DFT results

HfMoN2 in Pnma, No. 62, (100) face, d_slab = 5.4 Å
functional: BLYP
remark: doubtful: it includes the strain energy of another functional's geometry
specific surface energy: 2.16 J/m2

Mn (manganese metal) in Cmcm, No. 63, neutral interstitial H atom, periodic cell with 24 atoms
functional: DFT-PBEsol
maximum host-atom displacement Δr_max: 0.050 angstrom

Nb3MoCo3 in P6mm
functional: DFT-r2SCAN
incompressibility: 234 GPa

Nb3B2 in P4/mbm, No. 127, substitutional Ti on the Nb site (6-fold site), 1 out of 18
functional: DFT-HSE06
energy of substitution: 0.31 eV